formula  symmetry  system  method  remark  substitution energy [eV]
Y$_3$Ir$_2$AgIn$_3$ intermetallic  P31m, trigonal  palladium incorporated on the iridium sublattice (Pd$_\text{Ir}$), site fraction 1/6  LDA  doubtful: it includes the strain energy of another functional's geometry  -0.64
yttrium iridium silicide (Y$_2$IrSi)  C2, monoclinic  gold incorporated on the iridium sublattice (Au$_\text{Ir}$), site fraction 1/7  HSE06  -  0.50
In$_6$N$_3$PAs$_2$  Cm, monoclinic  carbon incorporated on the nitrogen sublattice (C$_\text{N}$) (site 2 of 3), site fraction 1/9  PBEsol  doubtful  1.74
potassium copper sulfide (KCuS)  Pnma, orthorhombic  nickel incorporated on the copper sublattice (Ni$_\text{Cu}$), site fraction 1/8  PBEsol  -  0.75
InAl$_2$P$_2$As  P6$_3$mc, hexagonal  silicon incorporated on the arsenic sublattice (Si$_\text{As}$), site fraction 1/8  SCAN+rVV10  doubtful: it includes the strain energy of another functional's geometry  1.49
Sc3Pd2Al3Si  P31m  Ag substituting for Pd, 1 in 12  r²SCAN+SOC  doubtful: it includes the strain energy of another functional's geometry  1.56
Mg$_2$Ga intermetallic  P31c, trigonal  indium incorporated on the gallium sublattice (In$_\text{Ga}$) (site 1 of 2), site fraction 1/18  PBEsol  doubtful: the cells may differ in a second way, such as a distortion that only some of them made, so their differences needn't come from the stated change  0.40
thorium rhodium boride (ThRh4B4)  P42/nmc  barium atom occupying a thorium lattice site, 1 in 4  MACE-MPA-0 (machine-learned potential)  -  2.73
orpiment (As$_2$S$_3$)  -  cadmium incorporated on the arsenic sublattice (Cd$_\text{As}$) (site 2 of 2), site fraction 1/16  rVV10  -  0.66
La$_3$Ru intermetallic  Pnma, orthorhombic  copper incorporated on the ruthenium sublattice (Cu$_\text{Ru}$), site fraction 1/8  PBEsol  -  0.52
BaIn$_2$S$_2$Se$_2$  Cccm, orthorhombic  phosphorus incorporated on the sulfur sublattice (P$_\text{S}$), site fraction 1/8  HSE06  -  2.50
titanium tantalum nitride (Ti$_5$Ta$_3$N$_4$)  P4mm, tetragonal  chlorine incorporated on the nitrogen sublattice (Cl$_\text{N}$) (site 4 of 4), site fraction 1/16  SevenNet-l3i5 (machine-learned potential)  -  2.80
Ba$_2$ScAsO$_6$  Fm$\bar{3}$m, cubic  nitrogen incorporated on the oxygen sublattice (N$_\text{O}$), site fraction 1/24  PBEsol  -  5.07
CaAl$_2$B$_2$O$_7$  R32, rhombohedral  germanium incorporated on the aluminum sublattice (Ge$_\text{Al}$), site fraction 1/8  PBEsol  -  5.73
Ti2Pt9Pd  P4/mmm  Ni substituting for Pt (site 2 of 4), 1 in 18  MACE-MPA-0 (machine-learned potential)  -  0.40
P2Se  P21/m  S substituting for Se, 1 in 8  LDA  doubtful: it includes the strain energy of another functional's geometry  -0.37
kesterite Cu2ZnGeS4  -  substitutional Na impurity at the Cu site (site 1 of 2), 1 in 10  LDA  doubtful: it includes the strain energy of another functional's geometry  -0.69
Ti$_2$In intermetallic  Cmcm, orthorhombic  magnesium incorporated on the indium sublattice (Mg$_\text{In}$), site fraction 1/12  HSE06  -  1.10
magnesium zirconium niobium nitride (Mg$_4$ZrNb$_3$N$_8$)  R$\bar{3}$m, rhombohedral  lead incorporated on the niobium sublattice (Pb$_\text{Nb}$), site fraction 1/6  r²SCAN  -  6.44
hexagonal CrSi$_2$  -  calcium incorporated on the chromium sublattice (Ca$_\text{Cr}$), site fraction 1/9  MACE-MPA-0 (machine-learned potential)  -  3.77
strontium manganese antimonide (SrMn$_2$Sb$_2$)  P$\bar{3}$m1, trigonal  sulfur incorporated on the antimony sublattice (S$_\text{Sb}$), site fraction 1/12  PBEsol  -  -1.20
strontium magnesium germanide (SrMg$_6$Ge$_2$)  P4/mmm, tetragonal  bismuth incorporated on the germanium sublattice (Bi$_\text{Ge}$), site fraction 1/8  PBEsol  -  0.24
MoCoGa  F-43m  Ni substituting for Co, 1 in 8  r²SCAN+rVV10  doubtful  0.37
fergusonite YNbO$_4$  C2/c, monoclinic  vanadium incorporated on the yttrium sublattice, site fraction 1/8  r²SCAN  -  5.25
MgLaZn2In  I-4m2  Pb substituting for In, 1 in 5  r²SCAN+SOC  -  0.10
ilmenite-type ZnGeO$_3$  R$\bar{3}$, rhombohedral  zirconium incorporated on the zinc sublattice (Zr$_\text{Zn}$), site fraction 1/8  PBEsol  -  -2.27
tantalum niobium nitride (TaNbN$_2$)  P321, trigonal  arsenic incorporated on the nitrogen sublattice (As$_\text{N}$) (next to 2 Nb and 3 Ta), site fraction 1/18  PET-MAD-S 1.6 (machine-learned potential)  -  5.18
Yb$_2$CN$_2$O$_2$  P$\bar{3}$m1, trigonal  silicon incorporated on the carbon sublattice (Si$_\text{C}$), site fraction 1/4  PBEsol  -  1.85
ScGa2AlN4  Pm  Pb substituting for Sc, 1 in 4  PBEsol  -  5.99
trigonal LiNbO$_3$  -  zinc incorporated on the niobium sublattice (Zn$_\text{Nb}$), site fraction 1/8  HSE06  doubtful: it includes the strain energy of another functional's geometry  11.13
Ge2Si13C  Cm  Sn substituting for Si (site 13 of 13), 1 in 39  PBEsol  -  0.51
Ti$_2$Ga intermetallic  I4/mmm, tetragonal  aluminum incorporated on the gallium sublattice (Al$_\text{Ga}$), site fraction 1/9  MACE-MPA-0 (machine-learned potential)  -  0.24